Simulation summary

Calculations on Ca2Nb2O7 (P21, #4) with r2SCAN meta-GGA yield a r.m.s. amplitude of vibration of calcium parallel to the a axis at 298 K of 0.081 Å, a Ca rms displacement from equilibrium along b, ⟨u_b²⟩^(1/2), at 298 K of 0.083 Å, an rms displacement of Ca along c at 298 K of 0.100 Å, a r.m.s. amplitude of vibration of niobium parallel to the a axis at 298 K of 0.060 Å, a Nb rms displacement from equilibrium along b, ⟨u_b²⟩^(1/2), at 298 K of 0.063 Å and an rms displacement of Nb along c at 298 K of 0.064 Å.
With r2SCAN+U, we obtain for CaLaMnMoO6 (Pc, #7) a r.m.s. amplitude of vibration of calcium parallel to the a axis at 298 K of 0.090 Å, a Ca rms displacement from equilibrium along b, ⟨u_b²⟩^(1/2), at 298 K of 0.085 Å, an rms displacement of Ca along c at 298 K of 0.098 Å, a r.m.s. amplitude of vibration of lanthanum parallel to the a axis at 298 K of 0.084 Å, a La rms displacement from equilibrium along b, ⟨u_b²⟩^(1/2), at 298 K of 0.080 Å and an rms displacement of La along c at 298 K of 0.082 Å.
Calculations on NiB4O7 (Cmcm) with r2SCAN+U yield a r.m.s. amplitude of vibration of oxygen parallel to the a axis at 298 K of 0.059 Å, an O rms displacement from equilibrium along b, ⟨u_b²⟩^(1/2), at 298 K of 0.060 Å and an rms displacement of O along c at 298 K of 0.056 Å.
Calculations on Ba2Sr2BiSbO (I4mm, #107) with r2SCAN+rVV10 yield an rms displacement of Ba along c at 298 K of 0.123 Å, a root-mean-square displacement of barium perpendicular to the c axis at 298 K of 0.109 Å, an rms displacement of Sr along c at 298 K of 0.109 Å, a root-mean-square displacement of strontium perpendicular to the c axis at 298 K of 0.094 Å, an rms displacement of Bi along c at 298 K of 0.097 Å and a root-mean-square displacement of bismuth perpendicular to the c axis at 298 K of 0.102 Å.
Calculations on La3CuO6 (P2/m) with r2SCAN meta-GGA yield a r.m.s. amplitude of vibration of oxygen parallel to the a axis at 298 K of 0.088 Å, an O rms displacement from equilibrium along b, ⟨u_b²⟩^(1/2), at 298 K of 0.080 Å and an rms displacement of O along c at 298 K of 0.091 Å.
Calculations on stibioclaudetite (SbAsO3) (P21/c) with r2SCAN+rVV10 yield a r.m.s. amplitude of vibration of oxygen parallel to the a axis at 298 K of 0.121 Å, an O rms displacement from equilibrium along b, ⟨u_b²⟩^(1/2), at 298 K of 0.148 Å and an rms displacement of O along c at 298 K of 0.116 Å.
With r2SCAN+U, we obtain for MnSnGeO6 (P42nm, #102) an rms displacement of O along c at 298 K of 0.059 Å and a root-mean-square displacement of oxygen perpendicular to the c axis at 298 K of 0.072 Å.
Calculations on In2VTe4 (P-3m1, #164) with r2SCAN+rVV10 yield an rms displacement of In along c at 298 K of 0.119 Å, a root-mean-square displacement of indium perpendicular to the c axis at 298 K of 0.134 Å, an rms displacement of V along c at 298 K of 0.111 Å, a root-mean-square displacement of vanadium perpendicular to the c axis at 298 K of 0.108 Å, an rms displacement of Te along c at 298 K of 0.121 Å and a root-mean-square displacement of tellurium perpendicular to the c axis at 298 K of 0.118 Å.